Computed values

With MACE-MPA-0 (machine-learned potential), we obtain for SnMnCrO6 (P312, No. 149) an elastic constant C44 of 95.97 GPa, a Poisson's ratio (Hill average) of 0.281, a longitudinal speed of sound in a polycrystal of 7.215 km/s, a transverse speed of sound in a polycrystal of 3.983 km/s and an elastic Debye temperature of 600.9 K. With SOGGA, we obtain for CrPtF6 (P-1, No. 2) (ferromagnetic (100) planes stacked antiferromagnetically) (remark: doubtful: the run may have ended in a false, metastable or unconverged electronic or spin state) a calculated band gap of 0.00 eV. Calculations on S (sulphur) (C2/c, No. 15) (-1.5% (100) biaxial strain) with HSE06+D3 yield a longest distance from S to its first shell of neighbours of 2.055 Å and a strain normal to the (100) plane of 1.155 %. Calculations on BaSiP2O8 (C2/m, No. 12) with RPA@r²SCAN yield a formation energy of -2.83 eV per atom. With r²SCAN+D3(BJ), we obtain for TiMo3SSe7 (Cm) a lattice constant a of 26.16 Å, a lattice constant b of 3.317 Å, a lattice constant c of 5.784 Å, a density of 6.245 g/cm³, a mean distance to the nearest neighbour of 2.495 Å and a β of the conventional cell of 102.8 °. Calculations on CsReCl6 (R-3m) (at 2 GPa) with DFT (r2SCAN) yield a volume of 27.8 Å³ per atom. Calculations on ordered SnPbS0.5Se1.5 (P3m1, No. 156) with optB86b-vdW yield a calculated smallest direct gap of 0.915 eV. With HSEsol+SOC, we obtain for Hg4AgAl3 (P4/mmm) a calculated band gap of 0.00 eV. Calculations on TiW2O8 (P-3m1) with N12 yield an electron effective mass of 0.93 electron masses. Calculations on an atomically thin sheet of ordered SnSe0.75Te1.25 with DFT-LDA (remark: doubtful) yield a work function of 5.65 eV. Calculations on Ca4ZnTe4S (Immm) with DFT (r2SCAN) yield an electron effective mass of 1.16 electron masses. With DFT (r2SCAN), we obtain for La6CuAuAl6Si4 (P-62m, No. 189) (+1.5% (0001) biaxial strain) a strain normal to the (0001) plane of -1.105 %.